Calculated properties

~4 Å melt-quenched TiO barrier between hcp Ru(0001) contacts, small samples, N = 3, lowest-energy one taken, film stack named from the bottom layer upward, close-packed directions parallel by PBEsol (remark: the same calculation in r2SCAN missed its lab check; a learned potential made the glass) → minimum rigid work of separation over all cuts 3.29 J/m², relaxed work of separation at the weakest rigid cut 1.50 J/m², rigid work of separation between the lower Ru and the TiO 4.51 J/m², rigid-cut work of separation, TiO/upper Ru 4.69 J/m²
GaP, interstitial fluorine atom, chemical potentials referenced to the elemental phases by HSE06 (remark: a lower state may be missing; not checked against measurements) → midgap formation energy -1.74 eV, equilibrium charge state for a mid-gap Fermi level -1 e, E<sub>form</sub> at the VBM (q = +1) -1.77 eV, E<sub>form</sub> at the VBM (q = -1) -0.61 eV
N_O with added H near the a-HfO<sub>2</sub>/a-In<sub>3</sub>GaZn<sub>2</sub>O<sub>8</sub> interface, 6.4 Å deep in a-In<sub>3</sub>GaZn<sub>2</sub>O<sub>8</sub>, measured from interface 1 by HSE06 (remark: one site in one model; the passivant doesn't stay bonded at the defect; this method missed its lab check) → isotropic 14N hyperfine splitting constant of the atom bearing the most spin density, in the +4 charge state 22.7 MHz
an isolated pair of neutral Ni and W atoms, lowest electronic state found, relative to the separate atoms by scalar-relativistic Hartree-Fock (remark: not checked against measurements; lacks spin-orbit coupling, which matters here) → V(r = 1.6 Å) 12.66 eV, V(r = 1.8 Å) 6.669 eV, V(r = 2 Å) 3.296 eV